Calculated properties

CsGd2Ag3Se5 (space group Cmcm); PBE+U; net magnetization: 0.00 Bohr magnetons per atom
19H-SiC (space group P3m1), +3% biaxial strain in the (0001) plane; r²SCAN; strain component in the direction normal to (0001): -0.478 %
BiSbTe3, sheet; GGA-PBEsol; electron affinity: 4.38 eV
BaYAs (space group I4/mmm); GGA-PBE; mass per unit volume: 5.711 g cm⁻³; ⟨d_NN⟩: 2.957 Å; a: 4.464 Å; c-axis lattice parameter: 17.57 Å; average distance from the Y site to the atoms in its nearest-neighbour shell: 2.857 Å
CdCoO2 (space group Cmmm); GGA-PBE; formation energy: -0.59 eV per atom
NiFe (space group Fd-3m); EAM (force field); energy difference ΔE with respect to the R-3m ordered configuration: 6.843 meV per atom
MnFe4B2P (space group I4/mcm), -3% biaxial strain in the (100) plane; GGA-PBEsol; DOS within ~0.4 eV of E_F: 0.894 states/eV per atom; spin polarization near E_F: -20.79 %; largest atomic spin magnetic moment: 1.732 μ_B; E_strained − E_unstrained: 18.86 meV per atom; mean in-plane normal stress in the tension-positive convention: -10.40 GPa
GaB2N2As (space group P3m1); SevenNet-l3i5 (machine-learned potential); formation energy: -0.06 eV per atom